First-principles data

Al4As3In2P3 (P3m1), (0001) biaxial strain, ε = +2% by GFN1-xTB (tight binding) (remark: without LO-TO splitting) → highest-frequency Γ mode without LO–TO splitting 423 cm⁻¹
ordered In0.25Ga0.75Te0.75S0.25 (P3m1), +2% (0001) biaxial strain, out-of-plane dimension fixed by PET-OMAD-S+D3(BJ) (machine-learned potential) (remark: without LO-TO splitting) → highest-frequency Γ mode without LO–TO splitting 281 cm⁻¹
BaCuAs (P-6m2), on the lattice of BaCuP by LDA (remark: without LO-TO splitting) → highest-frequency Γ mode without LO–TO splitting 243 cm⁻¹
In3P2As (Imm2) by LDA (remark: without LO-TO splitting) → highest-frequency Γ mode without LO–TO splitting 331 cm⁻¹
Bi2O2Se (I4/mmm), (110) biaxial strain, ε = +1.5% by GGA-PBEsol (remark: without LO-TO splitting) → highest-frequency Γ mode without LO–TO splitting 440 cm⁻¹
Rb3YCl6 (R-3), on the lattice of Rb3YBr6 by GGA-PBEsol (remark: without LO-TO splitting) → highest-frequency Γ mode without LO–TO splitting 239 cm⁻¹
AlCuSe4Sn (I-4), (001) biaxial strain, ε = -2% by PET-OMAD-S (machine-learned potential) (remark: without LO-TO splitting) → highest-frequency Γ mode without LO–TO splitting 356 cm⁻¹
Al6As5Sb (P3m1), (0001) biaxial strain, ε = -3% by r²SCAN (remark: without LO-TO splitting) → highest-frequency Γ mode without LO–TO splitting 408 cm⁻¹
CaS2Sn (P4/mmm) by r²SCAN (remark: without LO-TO splitting) → highest-frequency Γ mode without LO–TO splitting 226 cm⁻¹
Ba2CdF6 (Immm) by r²SCAN (remark: without LO-TO splitting) → highest-frequency Γ mode without LO–TO splitting 350 cm⁻¹
HfPtRh (P63/mmc) by GGA-PBEsol (remark: without LO-TO splitting) → highest-frequency Γ mode without LO–TO splitting 183 cm⁻¹
GeInNaO4 (I-4) by r²SCAN (remark: without LO-TO splitting) → highest-frequency Γ mode without LO–TO splitting 794 cm⁻¹
CuORb (I4/mmm) by r²SCAN (remark: without LO-TO splitting) → highest-frequency Γ mode without LO–TO splitting 606 cm⁻¹
Br4LiSc (P2/m) by rVV10 (remark: without LO-TO splitting) → highest-frequency Γ mode without LO–TO splitting 310 cm⁻¹
Bi2Na2O2SSe (P4mm), uniaxial strain ε = -1.5% along [001] by GGA-PBEsol (remark: without LO-TO splitting) → highest-frequency Γ mode without LO–TO splitting 434 cm⁻¹
RbK2NaBr4 (P2/m), +3% biaxial strain in the (001) plane by r²SCAN (remark: without LO-TO splitting) → highest-frequency Γ mode without LO–TO splitting 142 cm⁻¹